First-principles data

crystal	space group	case	functional	VBM depth below vacuum [eV]
Te2As2S	R-3m	sheet, 3 layers	MS-PBEl	4.73
BaLa2SnO6(001) surface	P21/c	slab thickness = 13.1 Å	HISS	5.02